First-principles data

AgSbS2 (silver antimony sulfide) (space group P-1, #2), substitutional Cd impurity at the Ag site (Cd_Ag) (2-fold site), substituted fraction x = 1/8 / HSE06 hybrid DFT (remark: doubtful: it includes the strain energy of another functional's geometry) / substitution energy: 0.7 eV
CaMg2Cu2 (space group I4/mmm), Zn substituting for Cu, 1 in 10 / r²SCAN+rVV10 / substitution energy: -0.3 eV
y-yttrium disilicate, substitutional Nb impurity at the Si site (Nb_Si) (site 2 of 2), substituted fraction x = 1/8 / r2SCAN meta-GGA / substitution energy: 2.8 eV
Zr6IrSn2 (space group P-62m), Ga substituting for Sn, 1 in 6 / r2SCAN meta-GGA / substitution energy: 0.3 eV